Q: What does DFT-r2SCAN give for monoclinic WCs4S5 (space group P21/m)?
A: The crystallographic density Dx is 3.46 g/cm3, the E_hull (compound itself excluded from the hull) is 57 meV/atom and the crystal binding energy relative to isolated atoms is 3.71 eV atom⁻¹.

Q: What does r2SCAN+U give for rhombohedral TiGaSc2O6 (space group R3)?
A: The crystallographic density Dx is 4.61 g/cm3 and the E_hull (compound itself excluded from the hull) is 86 meV/atom.

Q: What does DFT-r2SCAN give for hexagonal Mo9Ca3P4 (space group P63/mmc)?
A: The crystallographic density Dx is 6.20 g/cm3, the crystal binding energy relative to isolated atoms is 4.87 eV atom⁻¹ and the total DOS at the Fermi energy is 0.428 per eV per atom.

Q: What does r2SCAN+rVV10 give for Cu3Ga2Sb3 (space group P4/mmm)?
A: The crystallographic density Dx is 7.57 g/cm3, the E_hull (compound itself excluded from the hull) is 253 meV/atom, the crystal binding energy relative to isolated atoms is 3.21 eV atom⁻¹ and the total DOS at the Fermi energy is 0.33 per eV per atom.

Task: estimate the r2SCAN+rVV10 result for hexagonal AlMn3As3 (space group P63mc).
Answer: crystallographic density Dx 4.96 g/cm3, E_hull (compound itself excluded from the hull) 117 meV/atom, crystal binding energy relative to isolated atoms 3.68 eV atom⁻¹ and total DOS at the Fermi energy 0.14 per eV per atom

Q: What does r2SCAN+rVV10 give for orthorhombic BiCdNa3O (space group Cmcm)?
A: The crystallographic density Dx is 5.18 g/cm3, the E_hull (compound itself excluded from the hull) is 48 meV/atom and the total DOS at the Fermi energy is 0.01 per eV per atom.

Task: estimate the DFT-r2SCAN result for rhombohedral Mo3GaO6 (space group R-3) (ISPIN = 1).
Answer: crystallographic density Dx 6.13 g/cm3 and crystal binding energy relative to isolated atoms 5.55 eV atom⁻¹

Q: What does DFT-r2SCAN give for trigonal W2ZnO5 (space group P3m1)?
A: The crystallographic density Dx is 9.51 g/cm3, the E_hull (compound itself excluded from the hull) is 65 meV/atom and the crystal binding energy relative to isolated atoms is 5.89 eV atom⁻¹.